r2SCAN+U run on tetragonal Mn2SiO4 (dimanganese silicate) (space group I-42d) finished: largest local moment = 4.09 μB, saturation magnetization = 0.00 T, energy by which FM order is favored over the best competing order = -48 meV per magnetic atom [measured: Mn2SiO4 (tephroite, Pnma): ordered moment = 2.56 μB (single crystal, for Mn, 20 K, M1 site, antiferromagnetic component, in applied magnetic field, polarized neutron diffraction)]
r2SCAN+U+rVV10 run on monoclinic V3O7 (trivanadium heptaoxide) (space group P2_1/m) (remark: the magnetic order is undecided) finished: largest local moment = 0.49 μB, saturation magnetization = 0.09 T, absolute value of the spin polarization at EF = 100 %, energy by which FM order is favored over the best competing order = 0.0 meV per magnetic atom
DFT (r2SCAN) run on tetragonal Mn4LuC4 (space group I4/m) finished: largest local moment = 1.74 μB, saturation magnetization = 0.00 T, absolute value of the spin polarization at EF = 0.00 %, energy by which FM order is favored over the best competing order = -24 meV per magnetic atom
DFT (r2SCAN) run on cubic Al2Y6O (space group Fm-3m) finished: largest local moment = 0.07 μB, saturation magnetization = 0.00 T, absolute value of the spin polarization at EF = 0.00 %
DFT (r2SCAN) run on rhombohedral Fe5VSc3 (space group R-3m) finished: largest local moment = 2.59 μB, saturation magnetization = 0.52 T, absolute value of the spin polarization at EF = 7 %
r2SCAN+U run on cubic ordered Zr0.5Ti0.5F3 (space group Fm-3m) finished: largest local moment = 1.38 μB, saturation magnetization = 0.00 T, energy by which FM order is favored over the best competing order = -3 meV per magnetic atom
DFT (r2SCAN) run on MgCrN2 (space group Pna21) finished: largest local moment = 1.69 μB, saturation magnetization = 0.50 T, absolute value of the spin polarization at EF = 100 %, energy by which FM order is favored over the best competing order = 46.9 meV per magnetic atom
r2SCAN+rVV10 run on monoclinic IrCr2Se5 (space group Pm) (remark: the magnetic order is undecided) finished: largest local moment = 3.02 μB, saturation magnetization = 0.00 T, absolute value of the spin polarization at EF = 0.00 %, energy by which FM order is favored over the best competing order = -2 meV per magnetic atom
r2SCAN+U run on monoclinic Ti8Fe2O19 (space group C2/m) finished: largest local moment = 3.88 μB, saturation magnetization = 0.00 T, energy by which FM order is favored over the best competing order = -127 meV per magnetic atom
r2SCAN+rVV10 run on monoclinic Pt2CoTe4 (space group C2/m) (remark: the magnetic order is undecided) finished: largest local moment = 1.76 μB, saturation magnetization = 0.00 T, absolute value of the spin polarization at EF = 0.00 %
DFT (r2SCAN) run on ThCo3 (space group R-3m) (remark: the magnetic order is undecided) finished: largest local moment = 1.55 μB, saturation magnetization = 0.64 T, absolute value of the spin polarization at EF = 34 %, energy by which FM order is favored over the best competing order = 2 meV per magnetic atom
DFT (r2SCAN) run on monoclinic WRu2O6 (space group P2_1/c) (remark: the magnetic order is undecided) finished: largest local moment = 0.71 μB, saturation magnetization = 0.06 T, absolute value of the spin polarization at EF = 26 %, energy by which FM order is favored over the best competing order = -2 meV per magnetic atom
DFT (r2SCAN) run on monoclinic GeIr2O6 (space group P2/c) (remark: the magnetic order is undecided) finished: largest local moment = 0.29 μB, saturation magnetization = 0.02 T, absolute value of the spin polarization at EF = 5 %, energy by which FM order is favored over the best competing order = -5 meV per magnetic atom
DFT (r2SCAN) run on TaCoSi2 (space group Pnma) finished: largest local moment = 0.55 μB, saturation magnetization = 0.10 T, absolute value of the spin polarization at EF = 17 %, energy by which FM order is favored over the best competing order = 5 meV per magnetic atom
DFT (r2SCAN) run on trigonal W2Cr2N3 (space group P-3m1) finished: largest local moment = 2.25 μB, saturation magnetization = 0.00 T, absolute value of the spin polarization at EF = 0.00 %, energy by which FM order is favored over the best competing order = -188.2 meV per magnetic atom
DFT (r2SCAN) run on orthorhombic Pd4Co13B2 (space group Cmmm) finished: largest local moment = 2.12 μB, saturation magnetization = 1.39 T, absolute value of the spin polarization at EF = 54 %, energy by which FM order is favored over the best competing order = 103 meV per magnetic atom
r2SCAN+rVV10 run on Co5SiP2 (space group Amm2) finished: largest local moment = 1.14 μB, saturation magnetization = 0.00 T, absolute value of the spin polarization at EF = 0.00 %, energy by which FM order is favored over the best competing order = -5 meV per magnetic atom
r2SCAN+U run on HfTi2O5 (space group Cmcm) finished: largest local moment = 0.69 μB, saturation magnetization = 0.00 T, energy by which FM order is favored over the best competing order = -6 meV per magnetic atom
r2SCAN+U run on tetragonal Ti2La2O3Te2 (space group I4/mmm) finished: largest local moment = 1.12 μB, saturation magnetization = 0.00 T, energy by which FM order is favored over the best competing order = -289 meV per magnetic atom
r2SCAN+rVV10 run on orthorhombic AuFe2As (space group Pnma) (remark: the magnetic order is undecided) finished: largest local moment = 2.95 μB, saturation magnetization = 1.01 T, absolute value of the spin polarization at EF = 43 %, energy by which FM order is favored over the best competing order = 3 meV per magnetic atom
DFT (r2SCAN) run on monoclinic YLi (space group C2/m) (remark: the magnetic order is undecided) finished: largest local moment = 0.42 μB, saturation magnetization = 0.00 T, absolute value of the spin polarization at EF = 0.00 %, energy by which FM order is favored over the best competing order = -3 meV per magnetic atom
DFT (r2SCAN) run on orthorhombic Tc2ThO6 (space group Pnma) finished: largest local moment = 1.49 μB, saturation magnetization = 0.00 T, energy by which FM order is favored over the best competing order = -131 meV per magnetic atom
r2SCAN+U+rVV10 run on monoclinic WV2O7 (space group P2_1) (remark: the magnetic order is undecided) finished: largest local moment = 0.92 μB
DFT (r2SCAN) run on tetragonal Nb2MgSi (space group P4bm) (remark: the magnetic order is undecided) finished: largest local moment = 0.27 μB, saturation magnetization = 0.02 T, absolute value of the spin polarization at EF = 9 %, energy by which FM order is favored over the best competing order = 0.0 meV per magnetic atom